Simulation summary

Task: estimate the PBEsol result for triclinic TlGaCl<sub>3</sub>F<sub>3</sub> (P1, triclinic).
Answer: aggregate shear-wave velocity V<sub>S</sub> 1.827 km/s and Debye temperature from elastic constants 225.2 K

Task: estimate the PET-OMAD-S (machine-learned potential) result for Zr2TiOs3 (P-3m1).
Answer: aggregate shear-wave velocity V<sub>S</sub> 2.660 km/s and Debye temperature from elastic constants 349.4 K

Q: What does PBEsol give for tetragonal ordered Mg<sub>0.5</sub>Zn<sub>0.5</sub>KH<sub>2</sub>F (I4/mmm, tetragonal)?
A: The aggregate shear-wave velocity V<sub>S</sub> is 2.436 km/s and the Debye temperature from elastic constants is 351.4 K.

Task: estimate the PET-OMAD-S (machine-learned potential) result for monoclinic Li<sub>6</sub>H<sub>5</sub>F (C2/m, monoclinic).
Answer: aggregate shear-wave velocity V<sub>S</sub> 6.192 km/s and Debye temperature from elastic constants 1016 K